At the HSE06 hybrid DFT level, LiRaLaCl$_{6}$ (P3) shows a computed smallest valence-to-conduction band separation at the same k-point of 6.04 eV.